First-principles data

Q: What does HSE give for S substituting for O (site 5 of 7) in Ba2Ti13O22 (space group Cmce) (1 in 44) (remark: doubtful: the cell isn't fully relaxed)?
A: The theoretical maximum gap around the Fermi energy is 0.436 eV and the theoretical E_LUMO − E_HOMO is 0.436 eV.

Task: estimate the SevenNet-0 (machine-learned potential) result for BaInP (space group Pnma).
Answer: cell volume per atom 31.6 Å³/atom

Q: What does BEEF-vdW give for a K2NaNbO4(1 0 0) slab (space group I-4) (slab thickness = 11.4 Å)?
A: The ionization potential is 5.17 eV.

Q: What does vdW-DF2 give for Ca3PCl3 (space group Pm-3m)?
A: The bulk modulus K is 40 GPa.